At the hybrid DFT (HSE06) level, Ga_As near the interface of Al2O3-capped, cation-terminated In0.5Ga0.5As(001) (depth 5.0 Å into In0.5Ga0.5As from interface 1 (top cation-terminated In0.5Ga0.5As(001)/Al2O3 interface), bonded to 2 Ga and 2 In) (remark: one site in one model; this method missed its lab check) shows a trap energy ET − EV for the 0/-1 transition, with respect to the In0.5Ga0.5As valence band of 0.43 eV, a thermodynamic transition level (0/-1), energy below the conduction band edge of In0.5Ga0.5As of 0.09 eV, a 0/-1 trap level above the valence band edge of amorphous Al2O3 of 2.82 eV and a trap depth below the conduction band of amorphous Al2O3, 0/-1 transition of 2.62 eV.